DFT results

GLLB-SC predicts that the cadmium selenide(001) surface [P4₂/mnm] (10.8 Å thick film) has a calculated minimum vertical band gap of 2.421 eV. Measurements on bulk CdSe (P63mc) find a band gap of 1.8 eV (0 K). HSE predicts that the (100) surface of MgCuZn2Se4 [I-42m] (11.2 Å film) has a calculated minimum vertical band gap of 2.351 eV. HSE predicts that the RbGaP(010) surface [C2/m] (7.9 Å thick film) has a calculated minimum vertical band gap of 1.258 eV. vdW-DF2 predicts that the Tl₂TiCl₂Br₄(001) surface [C2/m] (11.7 Å thick film) has a calculated minimum vertical band gap of 1.580 eV.